Computed values

Compound & Case & Theory & Remark & net magnetic moment (spin only) in charge state +1 [μB] & R_min(Si-Si) across the vacancy (charge +1) [Å] & Largest atomic Hirshfeld spin population, on Si, charge state +1 [μB] \\
\hline
an O vacancy near the interface of SiO2 on the polar faces of 4H-SiC (model 3) & 2.3 Å into the amorphous SiO2 from interface 2, the C face, (000-1), of 4H-SiC against SiO2, at a site bonded to 2 Si & HSE06 & one site in one model & 1 & 3.80 & 0.65 \\